First-principles data

crystal	symmetry	system	method	result	measured
monoclinic FeMoO4 (ferrous molybdate)	P2/c	-	r2SCAN+U	enthalpy of formation -1.85 eV per atom	FeMoO4 (phase not stated): formation enthalpy = -257.5 kcal/mol (298 K)
triclinic AuSbF2	P-1	-	r2SCAN+rVV10	net spin moment 0.00 Bohr magnetons per atom	-
CrCoIrPdPtZn3	P4/nmm	-	r2SCAN	largest atom-resolved magnetic moment 2.36 μ_B; saturation magnetization 0.00 T; absolute value of the spin polarization at E_F 0.00 %; E(lowest non-FM order) − E(FM) -31 meV per magnetic atom	-
triclinic KCr3MnH12	P1	-	HSE06	calculated smallest direct band-gap energy E_g,dir 1.79 eV	-
orthorhombic MgTa	Pmma	-	r2SCAN	net spin moment 0.00 Bohr magnetons per atom	-
La2Co3Ru	C2/m	-	r2SCAN	net spin moment 0.00 Bohr magnetons per atom	-
orthorhombic Y2RuO6	P212121	-	r2SCAN	cell volume per atom 12.6 Å³/atom	-
tetragonal TiCr2Ir3	P4/mmm	-	r2SCAN	calculated density 14.73 g/cm3; energy relative to competing phases 67 meV per atom; E_coh 5.96 eV per atom; electronic density of states at the Fermi level N(E_F) 0.56 per eV per atom	-
Rb2Li6Ca3B24F8	P4/mmm	-	r2SCAN+rVV10	net spin moment 0.00 Bohr magnetons per atom	-
Cu2MgIn2S5	Cm	-	HSE06	cell volume per atom 21.8 Å³/atom	-
CoSi	P21/c	(011) surface, no spin	r2SCAN	surface energy σ 2.11 J m-2	-
tetragonal La2CoSb3	P4mm	-	r2SCAN+rVV10	calculated density 7.01 g/cm3; energy relative to competing phases 83 meV per atom; E_coh 4.60 eV per atom; electronic density of states at the Fermi level N(E_F) 0.41 per eV per atom	-
orthorhombic Mg2(SO4)S	Pna21	-	r2SCAN+rVV10	net spin moment 0.00 Bohr magnetons per atom	-
BaHgSnTe4	I222	-	r2SCAN+rVV10	cell volume per atom 37.2 Å³/atom	-
CuZn3Fe8O16	C2	-	r2SCAN+U	calculated density 5.32 g/cm3; energy relative to competing phases 16 meV per atom	-
trigonal TiMn2C2	P-3m1	double counting: fixed, bands: r2scan, kelvin: 600	r2SCAN+DMFT at 600 K with a fixed double counting	minimum of the magnetic-ion character at the VBM and at the CBM (DMFT, 0 if gapless or if the gap is set by a wide band) 0.00 %	-
monoclinic LaGaO2	P21	-	r2SCAN	cell volume per atom 16.6 Å³/atom	-
trigonal ordered As2Se1.5S1.5	P31m	-	HSE06	calculated bandgap energy 1.96 eV	As2Se1.5S1.5 (amorphous): optical gap = 2.0 eV
Ti2SeS2	P21/m	-	r2SCAN+rVV10	cell volume per atom 18.3 Å³/atom	-
tetragonal Sr3Y2P4	I4/mmm	-	r2SCAN	net spin moment 0.05 Bohr magnetons per atom	-
tetragonal MnIrPt	P4mm	-	r2SCAN	calculated density 17.11 g/cm3; energy relative to competing phases 102 meV per atom; E_coh 5.75 eV per atom; electronic density of states at the Fermi level N(E_F) 0.75 per eV per atom	-
monoclinic CaMoN3	C2/m	-	r2SCAN	bulk modulus B 113 GPa	-
cubic Co2N (dicobalt nitride)	Pn-3m	-	r2SCAN	largest atom-resolved magnetic moment 1.69 μ_B; E(lowest non-FM order) − E(FM) -52.6 meV per magnetic atom	-
B1 barium monoselenide	-	treated as non-magnetic	r2SCAN	calculated density 4.89 g/cm3; E_coh 4.67 eV per atom	BaSe (B1, Fm-3m): density = 5.02 g/cm³; BaSe (Fm-3m): cohesive energy = 800 kJ/mol (heats of formation)